RuB [I41md]
functional: DFT (PBEsol)
volume: 10.0 Å³ per atom

ZnPb2S3 [Immm]
functional: DFT (PBEsol)
remark: without LO-TO splitting
highest zone-center phonon frequency: 252 cm⁻¹